First-principles data

## Cl atoms adsorbed on the η2-phase CuAl (001) surface, Al/Cu-terminated, in the b < c < a cell setting, simulation cell of 1.23 nm² in the surface plane
RPBE//rev-vdW-DF2 results
remark: not checked against measurements
E_form per adsorbate (mean, 0.8 nm⁻², Cl2(g) reference): -2.42 eV
E_form per adsorbate (mean, 4.1 nm⁻², Cl2(g) reference): -2.24 eV
E_form per adsorbate (mean, 5.7 nm⁻², Cl2(g) reference): -2.05 eV

## adlayer of atomic Cu on Al/Cu-terminated θ-CuAl2(101), simulation cell of 1.41 nm² in the surface plane
rev-vdW-DF2 results
remark: not checked against measurements; the surface itself rearranges; at best metastable in rev-vdW-DF2; lies above a mixture of thinner and denser layers in rev-vdW-DF2; may be far too high, as forms that rebuild the surface were set aside
mean formation energy per adsorbate under Cu-rich conditions (μ_Cu of the bulk solid) at 14.9 nm⁻²: 0.17 eV
mean formation energy per adsorbate under Cu-rich conditions (μ_Cu of the bulk solid) at 21.3 nm⁻²: 0.09 eV

## nitrogen adatom layer on the aluminum-terminated Ni2Al3(10-11) surface, simulation cell of 1.21 nm² in the surface plane
optB88-vdW//rev-vdW-DF2 results
remark: not checked against measurements
E_form per adsorbate (mean, 0.8 nm⁻², N2(g) reference): -2.19 eV
E_form per adsorbate (mean, 2.5 nm⁻², N2(g) reference): -2.13 eV
E_form per adsorbate (mean, 4.1 nm⁻², N2(g) reference): -2.04 eV
E_form per adsorbate (mean, 12.4 nm⁻², N2(g) reference): -1.49 eV

## an adlayer of atomic H on Ir(100), 1.19 nm² cell
RPBE//rev-vdW-DF2 results
E_form per adsorbate (mean, 0.8 nm⁻², H2(g) reference): -0.51 eV
E_form per adsorbate (mean, 2.5 nm⁻², H2(g) reference): -0.51 eV
E_form per adsorbate (mean, 5.0 nm⁻², H2(g) reference): -0.52 eV
E_form per adsorbate (mean, 7.6 nm⁻², H2(g) reference): -0.52 eV
E_form per adsorbate (mean, 10.1 nm⁻², H2(g) reference): -0.53 eV
E_form per adsorbate (mean, 13.4 nm⁻², H2(g) reference): -0.54 eV

## RhCp/Rh(100), simulation cell of 1.82 nm² in the surface plane
optB88-vdW//rev-vdW-DF2 results
remark: not checked against measurements; at best metastable in rev-vdW-DF2; lies above a mixture of thinner and denser layers in rev-vdW-DF2
average formation energy per adsorbate at a coverage of 5.0 nm⁻², relative to bulk Rh and gas-phase CH4 and H2: 5.21 eV

## D0₂₃-ZrAl3(110) (Al-terminated) with an adlayer of Br atoms, simulation cell of 1.47 nm² in the surface plane
r2SCAN+rVV10//rev-vdW-DF2 results
remark: not checked against measurements
E_form per adsorbate (mean, 9.5 nm⁻², Br2(g) reference): -1.90 eV
E_form per adsorbate (mean, 10.2 nm⁻², Br2(g) reference): -1.84 eV

## adlayer of CoCp on Co/Si-terminated CoSi2(110), simulation cell of 1.62 nm² in the surface plane
optB88-vdW//rev-vdW-DF2 results
remark: not checked against measurements; a forced packing, past saturation
average formation energy per adsorbate at a coverage of 4.9 nm⁻², relative to bulk Co and gas-phase CH4 and H2: 5.66 eV